Simulation summary

sapphire (Al2O3), Ge_Al center, charge 0, spin 1/2, about C3 symmetry, nucleus: O with 3 Al at 1.84 to 1.96 Å and 1 Ge at 1.97 Å, 1.97 Å from the atom with the most spin, mean of 3 alike / DD-PBE0 on HSE06 geometries (remark: this charge is never the stable one) / ¹⁷O A_iso -141 MHz / A_dip(¹⁷O) (A∥ = A_iso + 2A_dip) -20.9 MHz / quadrupolar coupling constant χ of oxygen-17 2.58 MHz / spin-up minus spin-down electron count in the atom's Voronoi cell 0.123 electrons
low quartz (SiO2), Va_O-C_Si pair, charge +1, spin 1/2, about C1 symmetry, nucleus: O with 1 C at 1.27 Å and 1 Si at 1.70 Å, 3.95 Å from the atom with the most spin / PBEsol on HSE06 geometries (remark: this charge is never the stable one) / ¹⁷O A_iso -5.03 MHz / A_dip(¹⁷O) (A∥ = A_iso + 2A_dip) -0.86 MHz / quadrupolar coupling constant χ of oxygen-17 -9.27 MHz / spin-up minus spin-down electron count in the atom's Voronoi cell 0.017 electrons
monoclinic HfO2 (space group P2_1/c, no. 14), Ru_Hf center, charge +2, spin 1, about C1 symmetry, nucleus: O with 1 Ru at 2.11 Å, 3 Hf at 2.21 to 2.29 Å and 2 O at 2.38 to 2.39 Å, 2.11 Å from the atom with the most spin / DD-PBE0 on HSE06 geometries / ¹⁷O A_iso 2.62 MHz / A_dip(¹⁷O) (A∥ = A_iso + 2A_dip) 5.21 MHz / quadrupolar coupling constant χ of oxygen-17 -7.24 MHz / spin-up minus spin-down electron count in the atom's Voronoi cell -0.039 electrons
α-quartz GeO2 (space group P3121), vacancy of O next to interstitial H, charge 0, spin 1/2, about C1 symmetry, nucleus: O with 2 Ge at 1.73 to 1.79 Å, 1.79 Å from the atom with the most spin / DD-PBE0 on HSE06 geometries (remark: this charge is never the stable one) / ¹⁷O A_iso -114 MHz / A_dip(¹⁷O) (A∥ = A_iso + 2A_dip) -12.8 MHz / quadrupolar coupling constant χ of oxygen-17 -7.31 MHz / spin-up minus spin-down electron count in the atom's Voronoi cell 0.085 electrons
Si2N2O (space group Cmc21), P on Si's site next to interstitial H, charge +1, spin 1/2, about C1 symmetry, nucleus: O with 1 P at 1.55 Å and 1 Si at 1.68 Å, 2.4 Å from the atom with the most spin / HSE06 (remark: this charge is never the stable one) / ¹⁷O A_iso -15.8 MHz / A_dip(¹⁷O) (A∥ = A_iso + 2A_dip) -3.96 MHz / quadrupolar coupling constant χ of oxygen-17 -7.71 MHz / electric field gradient asymmetry parameter 0.11 / spin-up minus spin-down electron count in the atom's Voronoi cell 0.022 electrons / atomic s spin population ρ_s (PAW sphere) 0.002 electrons
InGaZnO4 (space group P2/m), Li on Zn's site next to interstitial H, Ga and Zn ordered in rows, charge +1, spin 1/2, about C1 symmetry, nucleus: O with 2 Ga at 1.91 to 2.11 Å and 2 Zn at 1.97 to 2.02 Å, 2.65 Å from the atom with the most spin / HSE06 / ¹⁷O A_iso -7.98 MHz / A_dip(¹⁷O) (A∥ = A_iso + 2A_dip) -10.4 MHz / quadrupolar coupling constant χ of oxygen-17 -2.34 MHz / electric field gradient asymmetry parameter 0.69 / spin-up minus spin-down electron count in the atom's Voronoi cell 0.056 electrons / atomic s spin population ρ_s (PAW sphere) 0.001 electrons
hafnon (HfSiO4), Ge_Hf center, charge -1, spin 1/2, about C2v symmetry, nucleus: O with 1 Si at 1.62 Å, 1 Ge at 2.17 Å and 1 Hf at 2.18 Å, 2.17 Å from the atom with the most spin, mean of 2 alike / DD-PBE0 on HSE06 geometries (remark: this charge is never the stable one) / ¹⁷O A_iso -95.6 MHz / A_dip(¹⁷O) (A∥ = A_iso + 2A_dip) -12.5 MHz / quadrupolar coupling constant χ of oxygen-17 3.53 MHz / spin-up minus spin-down electron count in the atom's Voronoi cell 0.081 electrons
cubic In2O3, Cu_In center, charge -1, spin 1/2, on the In site with 6 O at a mean 2.19 Å, about C2 symmetry, nucleus: O with 1 Cu at 1.99 Å and 3 In at 2.18 to 2.21 Å, 1.99 Å from the atom with the most spin, mean of 2 alike / DD-PBE0 on HSE06 geometries / ¹⁷O A_iso -44.8 MHz / A_dip(¹⁷O) (A∥ = A_iso + 2A_dip) -12.1 MHz / quadrupolar coupling constant χ of oxygen-17 1.72 MHz / spin-up minus spin-down electron count in the atom's Voronoi cell 0.068 electrons